Calculated properties

| Crystal | System | Functional | Remark | Result |
|---|---|---|---|---|
| (112̄0) 180° domain boundary of R3c LiNb₀.₈₆₄Ta₀.₁₃₆O₃ | the Y wall, one random arrangement of 220 sites | r2SCAN+rVV10 | - | d_mean(Li) inside a domain 2.133 angstrom; d_mean(Nb) inside a domain 2.002 angstrom; d_mean(Ta) inside a domain 1.996 angstrom; mean Li bond length at the domain wall 2.147 angstrom; mean Nb bond length at the domain wall 1.991 angstrom; mean Ta bond length at the domain wall 1.986 angstrom |
| hydroxylated (1̄11) face of monoclinic-phase HfO₂ bearing 2.3 terminal and 2.3 bridging OH groups per square nanometer | surface Hf atom (bonded to 6 O, and to Cl of the adsorbate; 1.5 Å below the adsorbate-free surface's top heavy atom; one of 2 alike) beside reacted Si(nPr)Cl3 (split into C3H7Cl2Si (on Hf and O) and Cl (on Hf)), coverage 0.76 × 10¹⁴ cm⁻² | r2SCAN+rVV10 | other products may be lower | length of the shortest hafnium–oxygen bond 1.99 angstrom; longest Hf–O bond length 2.43 angstrom; surface–adsorbate Hf–Cl bond length 2.48 angstrom |